Simulation summary

[r2SCAN+rVV10] SiN:H (Si-rich, amorphous, H content 13 at.%, model Si52N56H16), one He atom, at one cell's bottleneck, in a ring of 6 Si and 6 N atoms, centred 1.89 Å from the nearest atom of the undisturbed glass, closest contact He to N 2.14 Å, at the transition state (remark: the glass is a bond-switching model): highest harmonic frequency of the guest (host atoms fixed) = 760 1/cm, guest harm. vib. freq. (2nd highest, glass fixed) = 490 1/cm
[r2SCAN+rVV10] HfAl2O5 in non-crystalline form, one Ar atom, at one cell's bottleneck, in a ring of 4 Al, 1 Hf and 5 O atoms, centred 0.97 Å from the nearest atom of the undisturbed glass, closest contact Ar to Al 2.41 Å, at the transition state (remark: a learned potential made the glass; bonds of the glass change; a lower path may be missing): highest harmonic frequency of the guest (host atoms fixed) = 320 1/cm, guest harm. vib. freq. (2nd highest, glass fixed) = 250 1/cm
[r2SCAN+rVV10] Zr2Al2O7 in non-crystalline form, one triplet O2 molecule, static geometry at the minimum-energy site of one simulation cell, centre 2.23 Å from the closest atom of the guest-free glass, closest contact O···O = 2.29 Å (remark: a learned potential made the glass; bonds of the glass change; the search can miss sites where the gas takes an electron or reacts): highest harmonic frequency of the guest (host atoms fixed) = 1390 1/cm, guest harm. vib. freq. (2nd highest, glass fixed) = 290 1/cm, 3rd highest harmonic frequency of the guest (host atoms fixed) = 250 1/cm, 4th highest guest harmonic frequency in the frozen-host approximation = 240 1/cm, 5th highest guest harmonic frequency in the frozen-host approximation = 170 1/cm, 6th highest guest harmonic frequency in the frozen-host approximation = 160 1/cm
[r2SCAN+rVV10] amorphous Y2O3, one N2 molecule, at one cell's lowest site, centred 2.06 Å from the nearest atom of the undisturbed glass, closest contact N to O 2.49 Å, at rest (remark: a learned potential made the glass; bonds of the glass change): highest harmonic frequency of the guest (host atoms fixed) = 2380 1/cm, guest harm. vib. freq. (2nd highest, glass fixed) = 320 1/cm, 3rd highest harmonic frequency of the guest (host atoms fixed) = 270 1/cm, 4th highest guest harmonic frequency in the frozen-host approximation = 250 1/cm, 5th highest guest harmonic frequency in the frozen-host approximation = 210 1/cm, 6th highest guest harmonic frequency in the frozen-host approximation = 170 1/cm
[r2SCAN+rVV10] As2Se3 in non-crystalline form, one Ar atom, guest stationary in the most stable position of one cell, its centre 2.85 Å from the nearest atom of the empty glass, nearest guest–host pair Ar–As at 3.40 Å (remark: a learned potential made the glass): highest harmonic frequency of the guest (host atoms fixed) = 110 1/cm, guest harm. vib. freq. (2nd highest, glass fixed) = 70 1/cm, 3rd highest harmonic frequency of the guest (host atoms fixed) = 50 1/cm
[r2SCAN+rVV10] GeSe2 in non-crystalline form, one N2 molecule, guest stationary in the most stable position of one cell, its centre 3.28 Å from the nearest atom of the empty glass, nearest guest–host pair N–Se at 3.33 Å (remark: a learned potential made the glass): highest harmonic frequency of the guest (host atoms fixed) = 2470 1/cm, guest harm. vib. freq. (2nd highest, glass fixed) = 110 1/cm, 3rd highest harmonic frequency of the guest (host atoms fixed) = 110 1/cm, 4th highest guest harmonic frequency in the frozen-host approximation = 100 1/cm, 5th highest guest harmonic frequency in the frozen-host approximation = 80 1/cm, 6th highest guest harmonic frequency in the frozen-host approximation = 50 1/cm
[r2SCAN+rVV10] amorphous Ga2O3, one Kr atom, at one cell's lowest site, centred 0.7 Å from the nearest atom of the undisturbed glass, closest contact Kr to O 2.74 Å, at rest (remark: a learned potential made the glass; bonds of the glass change): highest harmonic frequency of the guest (host atoms fixed) = 170 1/cm, guest harm. vib. freq. (2nd highest, glass fixed) = 140 1/cm, 3rd highest harmonic frequency of the guest (host atoms fixed) = 70 1/cm
[r2SCAN+rVV10] ZrSiO4 in non-crystalline form, one H2O molecule, guest stationary in the most stable position of one cell, its centre 2.39 Å from the nearest atom of the empty glass, nearest guest–host pair H–O at 2.00 Å (remark: a learned potential made the glass; bonds of the glass change; for the intact gas, which may also react with the glass): 7th highest guest harmonic frequency in the frozen-host approximation = 310 1/cm, 8th highest guest harmonic frequency in the frozen-host approximation = 210 1/cm, 9th highest guest harmonic frequency in the frozen-host approximation = 130 1/cm
[r2SCAN+rVV10] amorphous WO3, one N2 molecule, at one cell's lowest site, centred 2.48 Å from the nearest atom of the undisturbed glass, closest contact N to W 2.66 Å, at rest (remark: a learned potential made the glass; bonds of the glass change; its cells are open ones, with large voids; counted from a lower form of the glass): highest harmonic frequency of the guest (host atoms fixed) = 2510 1/cm, guest harm. vib. freq. (2nd highest, glass fixed) = 240 1/cm, 3rd highest harmonic frequency of the guest (host atoms fixed) = 190 1/cm, 4th highest guest harmonic frequency in the frozen-host approximation = 150 1/cm, 5th highest guest harmonic frequency in the frozen-host approximation = 120 1/cm, 6th highest guest harmonic frequency in the frozen-host approximation = 60 1/cm
[r2SCAN+rVV10] amorphous La2Si2O7, one H2 molecule, at one cell's bottleneck, in a ring of 2 La, 4 Si and 6 O atoms, centred 1.79 Å from the nearest atom of the undisturbed glass, closest contact H to O 2.05 Å, at the transition state (remark: a learned potential made the glass; bonds of the glass change): highest harmonic frequency of the guest (host atoms fixed) = 4470 1/cm, guest harm. vib. freq. (2nd highest, glass fixed) = 810 1/cm, 3rd highest harmonic frequency of the guest (host atoms fixed) = 540 1/cm, 4th highest guest harmonic frequency in the frozen-host approximation = 410 1/cm, 5th highest guest harmonic frequency in the frozen-host approximation = 280 1/cm
[r2SCAN+rVV10] amorphous Al3O3N, one Kr atom, at one cell's bottleneck, in a ring of 5 Al, 3 N and 2 O atoms, centred 1.85 Å from the nearest atom of the undisturbed glass, closest contact Kr to Al 2.33 Å, at the transition state (remark: a learned potential made the glass; bonds of the glass change; a lower path may be missing): highest harmonic frequency of the guest (host atoms fixed) = 300 1/cm, guest harm. vib. freq. (2nd highest, glass fixed) = 190 1/cm
[r2SCAN+rVV10] Hf2Si2O5N2 in non-crystalline form, one H2 molecule, guest stationary in the most stable position of one cell, its centre 2.54 Å from the nearest atom of the empty glass, nearest guest–host pair H–N at 2.41 Å (remark: a learned potential made the glass): highest harmonic frequency of the guest (host atoms fixed) = 4190 1/cm, guest harm. vib. freq. (2nd highest, glass fixed) = 710 1/cm, 3rd highest harmonic frequency of the guest (host atoms fixed) = 500 1/cm, 4th highest guest harmonic frequency in the frozen-host approximation = 430 1/cm, 5th highest guest harmonic frequency in the frozen-host approximation = 340 1/cm, 6th highest guest harmonic frequency in the frozen-host approximation = 200 1/cm
[r2SCAN+rVV10] GeSe in non-crystalline form, one N2 molecule, guest stationary in the most stable position of one cell, its centre 3.34 Å from the nearest atom of the empty glass, nearest guest–host pair N–Ge at 3.35 Å (remark: a learned potential made the glass): highest harmonic frequency of the guest (host atoms fixed) = 2480 1/cm, guest harm. vib. freq. (2nd highest, glass fixed) = 110 1/cm, 3rd highest harmonic frequency of the guest (host atoms fixed) = 110 1/cm, 4th highest guest harmonic frequency in the frozen-host approximation = 80 1/cm, 5th highest guest harmonic frequency in the frozen-host approximation = 70 1/cm, 6th highest guest harmonic frequency in the frozen-host approximation = 40 1/cm
[r2SCAN+rVV10] GeS2 in non-crystalline form, one H2O molecule, at the TS, bottleneck of one cell, d(center–nearest atom) = 2.45 Å in the unperturbed host, guest–host d_min = 2.22 Å for H···S (remark: a learned potential made the glass): highest harmonic frequency of the guest (host atoms fixed) = 3730 1/cm, guest harm. vib. freq. (2nd highest, glass fixed) = 3570 1/cm, 3rd highest harmonic frequency of the guest (host atoms fixed) = 1590 1/cm, 4th highest guest harmonic frequency in the frozen-host approximation = 490 1/cm, 5th highest guest harmonic frequency in the frozen-host approximation = 390 1/cm, 6th highest guest harmonic frequency in the frozen-host approximation = 340 1/cm
[r2SCAN+rVV10] amorphous SiO2 of ordinary density, built by bond switching, one Xe atom, at one cell's lowest site, centred 3.22 Å from the nearest atom of the undisturbed glass, closest contact Xe to O 3.28 Å, at rest (remark: the glass is a bond-switching model): highest harmonic frequency of the guest (host atoms fixed) = 60 1/cm, guest harm. vib. freq. (2nd highest, glass fixed) = 30 1/cm, 3rd highest harmonic frequency of the guest (host atoms fixed) = 30 1/cm
[r2SCAN+rVV10] ZrO2 in non-crystalline form, one triplet O2 molecule, at the TS, bottleneck of one cell, d(center–nearest atom) = 0.95 Å in the unperturbed host, guest–host d_min = 2.18 Å for O···Zr (remark: a learned potential made the glass; bonds of the glass change; the search can miss sites where the gas takes an electron or reacts; for the intact gas, which may also react with the glass; the gas reacts beyond the saddle; a structure isn't fully relaxed; the gas is partly an ion, which semilocal DFT favours; some of the gas's spin passes to the glass; the top is approximate, as no saddle converged): highest harmonic frequency of the guest (host atoms fixed) = 970 1/cm, guest harm. vib. freq. (2nd highest, glass fixed) = 560 1/cm, 3rd highest harmonic frequency of the guest (host atoms fixed) = 360 1/cm, 4th highest guest harmonic frequency in the frozen-host approximation = 350 1/cm, 5th highest guest harmonic frequency in the frozen-host approximation = 280 1/cm